First-principles data

We ran r2SCAN+U on Co<sub>4</sub>Fe<sub>5</sub>Ge<sub>3</sub>O<sub>16</sub> [Cm] and found that its mean atomic volume is 10.6 Å³ per atom.